Zr6PdPb2 (space group P-62m) by r2SCAN → volume per atom 23 Å³ per atom